Computed values

DFT (PBE) run on In6AlP5As2 (R3m), Si atom occupying an In lattice site (site 3 of 6), 5.56% Si finished: calculated energy gap between occupied and unoccupied states = 0.000 eV
DFT (PBEsol) run on Pb3CdSe2Te2 (R3m), Sb atom occupying a Se lattice site (next to 6 Pb), 25% Sb finished: calculated energy gap between occupied and unoccupied states = 0.000 eV
WC run on ordered HfSnS3.5Te0.5 (Cm), Zr atom occupying a Hf lattice site, 1 in 4 finished: calculated energy gap between occupied and unoccupied states = 0.042 eV
DFT (r2SCAN) run on ordered Sn0.25Ge0.625Si0.125 (P3m1), Sb atom occupying a Si lattice site, 1 in 4 finished: calculated energy gap between occupied and unoccupied states = 0.000 eV
DFT (r2SCAN) run on InGa4AlSb6 (P3m1), Ge atom occupying a Ga lattice site (site 3 of 4), 1 in 12 finished: calculated energy gap between occupied and unoccupied states = 0.000 eV
DFT (PBE) run on GaAlNP (R3m) finished: calculated energy gap between occupied and unoccupied states = 0.000 eV
DFT (PBE) run on InBN2 (P-4m2), Pb substituting for In, 1 in 8 finished: calculated energy gap between occupied and unoccupied states = 0.000 eV
WC run on ordered In0.2Ga0.8P0.4As0.6 (R3m) finished: calculated energy gap between occupied and unoccupied states = 0.000 eV
rVV10 run on MnBi2Se2Te2 (P1), neutral Se vacancy (next to 3 Bi), 28-atom cell finished: calculated energy gap between occupied and unoccupied states = 0.185 eV
HSE06@PBE run on ordered WS1.75Se0.25 (Cm), neutral W vacancy (site 4 of 4), 24-atom cell finished: calculated energy gap between occupied and unoccupied states = 0.137 eV
GFN1-xTB (tight binding) run on Ge4Si3 (Cm) finished: calculated energy gap between occupied and unoccupied states = 0.115 eV
DFT (PBE) run on SnSi5Ge6 (Pm), Sb atom occupying a Ge lattice site (site 1 of 6), 1 in 12 finished: calculated energy gap between occupied and unoccupied states = 0.000 eV